- tetragonal In5FeSc (space group #123): r2SCAN meta-GGA modulus of rigidity (G) 33.7 GPa, Young's modulus 86.8 GPa, negative ratio of transverse to axial strain 0.29, crystallographic density Dx 7.36 g/cm3, bulk modulus (K) 68.1 GPa, universal anisotropy index A^U 0.12
- cubic Ga2PtLi (space group #225): r2SCAN meta-GGA bulk elastic modulus 121 GPa
- Ce(SeO3)2 (space group P21/c): r2SCAN meta-GGA enthalpy of formation -1.78 eV/atom
- monoclinic IrRhSb6 (space group #12): HSE06 hybrid DFT calculated Eg^dir 0.22 eV, calculated E_gap with SO coupling 0.23 eV, calculated Eg^dir (with SOC) 0.23 eV
- tetragonal TaSc2Ge2 (space group #127): r2SCAN meta-GGA number of electrons in occupied 3d states per Sc atom 1.9, occupied Sc 3d band center relative to the Fermi level -1.79 eV, number of electrons in occupied 5d states per Ta atom 4.0, occupied Ta 5d band center relative to the Fermi level -1.56 eV, number of electrons in occupied 4s states per Ge atom 1.3, occupied Ge 4s band center relative to the Fermi level -8.91 eV
- orthorhombic Pd4Ca3P4 (space group #47): r2SCAN meta-GGA reflectivity at 450 nm 36 %, reflectivity at 550 nm 35 %, reflectivity at 633 nm 41 %, reflectivity at 650 nm 43 %
- rhombohedral ZrAg3Y3Te8 (space group #166): r²SCAN+rVV10 convex hull distance ΔE_hull 72 meV atom⁻¹, cohesive energy Ec 4.24 eV/atom, crystallographic density Dx 6.26 g/cm3, SOC-corrected formation energy -0.997 eV/atom
- monoclinic cupric selenate (CuSeO4) (space group #15): r2SCAN meta-GGA convex hull distance ΔE_hull 7 meV atom⁻¹, cohesive energy Ec 3.65 eV/atom, crystallographic density Dx 4.00 g/cm3